First-principles data

HSE06 hybrid DFT predicts that interstitial H next to interstitial O in HfO2 in Pca21 (charge 0, spin 1/2, about C1 symmetry, nucleus: O with 1 O at 2.05 Å and 3 Hf at 2.09 to 2.22 Å, 2.05 Å from the atom with the most spin) (remark: this charge is never the stable one; the electron may be partly the host's own) has an isotropic ¹⁷O hyperfine coupling a of -65.0 MHz, an axial ¹⁷O hyperfine coupling b (A∥ = a + 2b) of -69.0 MHz, a quadrupole coupling eQVzz/h of ¹⁷O of -5.53 MHz, a field-gradient asymmetry η of 0.13, a net spin on the atom (in its Voronoi cell) of 0.417 electrons and a net s spin on the atom (in its PAW sphere) of 0.011 electrons.